Calculated properties

InSiS3 (space group P-31m), -1% biaxial strain in the (0001) plane / rVV10 / volume: 22.1 Å³ per atom
TaTiNb₄Si₄ (tantalum titanium niobium silicide) (space group P4/m, no. 83) / PBEsol / volume: 15.4 Å³ per atom
intermetallic CaYPdAg (space group F4̄3m, no. 216) / MACE-MPA-0 (machine-learned potential) / volume: 23.1 Å³ per atom
Ga₂C (gallium carbide) (space group P6₃/mmc, no. 194) / HISS / volume: 13.4 Å³ per atom